GaAlPAs (space group P3m1) (+0.5% biaxial strain in the (0001) plane) was studied in DFT-LDA, where its hole mass (harmonic mean over directions) equals 0.205 m_e, its energy relative to the unstrained cell equals 0.590 meV/atom and its mean in-plane stress, positive in tension equals 0.927 GPa.
Within r2SCAN meta-GGA, h-BN (space group P63/mmc) (-3% uniaxial strain along [11-20]) is found to have a hole mass (harmonic mean over directions) of 1.001 m_e.
ZnCd₃Te₂Se₂ (space group Cmm2) (-0.75% [010] uniaxial strain) was studied in revPBE+D3, where its hole mass (harmonic mean over directions) equals 0.195 m_e.
Ga₂SeS (space group P6₃mc) (under biaxial strain of +0.75% in the (0001) plane) was studied in PBE+D3(BJ), where its hole mass (harmonic mean over directions) equals 0.305 m_e, its energy relative to the unstrained cell equals 0.784 meV/atom and its mean in-plane stress, positive in tension equals 0.871 GPa.
Within DFT (PBEsol), SnZn3O4 (space group C2/m) is found to have a hole mass (harmonic mean over directions) of 1.103 m_e.
AlGaIn₂N₄ (space group P3m1) (under biaxial strain of +1% in the (0001) plane) was studied in DFT-LDA, where its hole mass (harmonic mean over directions) equals 0.288 m_e.
Within SCAN, NbTaRb₂O₆ (space group Fm3̄m) (fixed K₂TaNbO₆ cell) (remark: doubtful) is found to have a hole mass (harmonic mean over directions) of 1.409 m_e.
HfZrO₄ (space group P2₁/c) (fixed ZrTiO₄ cell) was studied in DFT (PBEsol) (remark: doubtful), where its hole mass (harmonic mean over directions) equals 3.237 m_e.
LiInS2 (space group P3m1) was studied in DFT (PBEsol), where its hole mass (harmonic mean over directions) equals 0.797 m_e, its shear modulus (Hill average) equals 14.36 GPa, its Young's modulus (Hill average) equals 38.10 GPa, its elastic constant C11 equals 69.80 GPa and its elastic constant C12 equals 35.77 GPa.
In₂HgAs₂Br₂ (space group C2) (+1.12% [001]/[010] shear strain) was studied in PW91, where its hole mass (harmonic mean over directions) equals 0.643 m_e, its energy relative to the unstrained cell equals 0.154 meV/atom and its shear stress equals 0.132 GPa.
Within DFT (PBE), CuAu-ordered GaAlAs₂ is found to have a hole mass (harmonic mean over directions) of 0.134 m_e.
Within DFT (PBEsol), Hf₂ScLaO₇ (space group C2) (+1.6% [010] uniaxial strain) is found to have a hole mass (harmonic mean over directions) of 1.496 m_e, an energy relative to the unstrained cell of 0.099 meV/atom and a uniaxial stress, positive in tension of 0.360 GPa.
tetragonal lead(II) titanate (space group P4mm) (+3% [001] uniaxial strain) was studied in GLLB-SC, where its hole mass (harmonic mean over directions) equals 0.587 m_e.
Sc₂MgN₂F₂ (space group F4̄3m) was studied in DFT (PBE) (remark: doubtful), where its hole mass (harmonic mean over directions) equals 2.376 m_e.
Within DFT (PBEsol), Al₂Ga₂B₃As₇ (space group I4̄m2) (at 10 gigapascals) is found to have a hole mass (harmonic mean over directions) of 0.207 m_e.
Within DFT-LDA, an atomically thin sheet of copper monobromide (CuBr) (remark: doubtful) is found to have a hole mass (harmonic mean over directions) of 1.050 m_e.
Within optB88-vdW, scandium orthoaluminate (ScAlO₃) (space group R32) (-1.2% [0001] uniaxial strain) (remark: doubtful) is found to have a hole mass (harmonic mean over directions) of 1.201 m_e.
Within DFT (PBE), GaAlO3 (space group Cm) (-3% biaxial strain in the (010) plane, other dimensions held) (remark: doubtful) is found to have a hole mass (harmonic mean over directions) of 3.528 m_e.
Within mBJ, WSnLi₂O₆ (space group R3) is found to have a hole mass (harmonic mean over directions) of 4.059 m_e.
Within DFT (PBE), Pt₂RbCs₃Cl₁₂ (space group P4̄m2) (remark: doubtful) is found to have a hole mass (harmonic mean over directions) of 3.637 m_e.
PbHgSSe (space group P63mc) was studied in rev-vdW-DF2, where its hole mass (harmonic mean over directions) equals 1.525 m_e.
cubic perovskite TlGeI₃ was studied in TPSS, where its hole mass (harmonic mean over directions) equals 0.042 m_e.
Within r2SCAN meta-GGA, ScLaSi₂O₇ (space group C2) (remark: doubtful) is found to have a hole mass (harmonic mean over directions) of 2.031 m_e.
Sn₃ZnO₄ (space group P4mm) was studied in rev-vdW-DF2, where its hole mass (harmonic mean over directions) equals 0.913 m_e.
Within r²SCAN+rVV10, HfSi₃C₄ (space group P3m1) is found to have a hole mass (harmonic mean over directions) of 2.226 m_e.
Within DFT (PBE), indium pyrosilicate (In₂Si₂O₇) (space group C2/m) ((100) in-plane biaxial strain of +2.25%, no out-of-plane cell relaxation) (remark: doubtful) is found to have a hole mass (harmonic mean over directions) of 7.468 m_e.
Within r2SCAN meta-GGA, InSc₃N₄ (space group P2₁/m) (+0.75% [100] uniaxial strain) is found to have a hole mass (harmonic mean over directions) of 0.567 m_e, an energy relative to the unstrained cell of 0.626 meV/atom and a uniaxial stress, positive in tension of 2.553 GPa.
Within r2SCAN meta-GGA, Tl2CdSe2O6 (space group R-3m) (on the lattice of K2CdSe2O6) is found to have a hole mass (harmonic mean over directions) of 1.265 m_e.
Within DFT (PBEsol), Al₂Ga₃P₃As₂ (space group R3m) is found to have a hole mass (harmonic mean over directions) of 0.227 m_e.
Be₃Na₂S₄ (space group P6̄m2) (under biaxial strain of -1.2% in the (0001) plane) was studied in rSCAN (remark: doubtful), where its hole mass (harmonic mean over directions) equals 0.704 m_e.
Ti₂SrSnO₆ (space group Amm2) was studied in TPSS, where its hole mass (harmonic mean over directions) equals 1.525 m_e.
Within PBE+D3(BJ), AlInSe₂ (space group Cm) is found to have a hole mass (harmonic mean over directions) of 0.337 m_e.